Computed values

We ran r2SCAN meta-GGA on Rb4SrNp3O12 (#229) and found that its theoretical E_g (with SOC) is 1.19 eV.
When Ti5Pt6Zn (Immm) is calculated with r2SCAN meta-GGA, the theoretical E_g (with SOC) is 0.00 eV.
When Zr2SnP (#160) is calculated with r2SCAN meta-GGA, the theoretical E_g (with SOC) is 0.00 eV.
We ran HSE06 hybrid DFT on MgAu5As (#123) and found that its theoretical E_g (with SOC) is 0.00 eV.
We ran HSE06 hybrid DFT on YZr5Si5O20(PO4) (#21) and found that its theoretical E_g (with SOC) is 5.84 eV.
We ran r2SCAN meta-GGA on Pd2Pt4Ag (#12) and found that its theoretical E_g (with SOC) is 0.00 eV.
When PtAu6Zn10 (#162) is calculated with r2SCAN meta-GGA, the theoretical E_g (with SOC) is 0.00 eV.
We ran r2SCAN meta-GGA on Cs4Np3O10 (#139) and found that its theoretical E_g (with SOC) is 0.00 eV.
When Tl2CeOs3O12 (#166) is calculated with r2SCAN meta-GGA, the theoretical E_g (with SOC) is 0.00 eV.
When BaAu2BiP (#11) is calculated with HSE06 hybrid DFT, the theoretical E_g (with SOC) is 0.00 eV.
When Fe3Sb(PO4)4 (#6) is calculated with r²SCAN+U, the theoretical E_g (with SOC) is 0.00 eV.
We ran r2SCAN meta-GGA on Mg4PdAu5 (#12) and found that its theoretical E_g (with SOC) is 0.00 eV.
When LaAc2ThP4 (P2/m) is calculated with r²SCAN+rVV10, the theoretical E_g (with SOC) is 0.00 eV.
When ZrTeS (#6) is calculated with r²SCAN+rVV10, the theoretical E_g (with SOC) is 0.00 eV.
We ran r2SCAN meta-GGA on MgNbPt2 (#123) and found that its theoretical E_g (with SOC) is 0.00 eV.
When NpAm2N4 (#55) is calculated with r2SCAN meta-GGA, the theoretical E_g (with SOC) is 0.00 eV.
When ordered Hf0.5Ti0.5Nb (#216) is calculated with r2SCAN meta-GGA, the theoretical E_g (with SOC) is 0.00 eV.
When Mg2Zr2CuAgAu2 (#115) is calculated with r2SCAN meta-GGA, the theoretical E_g (with SOC) is 0.00 eV.
We ran r²SCAN+rVV10 on P2H4I3 (#15) and found that its theoretical E_g (with SOC) is 0.00 eV.
We ran r2SCAN meta-GGA on HfFeIrSn (F-43m) and found that its theoretical E_g (with SOC) is 0.00 eV.
When Sr2Au2In (#127) is calculated with r2SCAN meta-GGA, the theoretical E_g (with SOC) is 0.00 eV.
When MgWRu2 (#225) is calculated with r2SCAN meta-GGA, the theoretical E_g (with SOC) is 0.00 eV.
We ran HSE06 hybrid DFT on CuSnAs (#156) and found that its theoretical E_g (with SOC) is 0.00 eV.
When Sr2Ir4GeSb3 (#115) is calculated with r2SCAN meta-GGA, the theoretical E_g (with SOC) is 0.00 eV.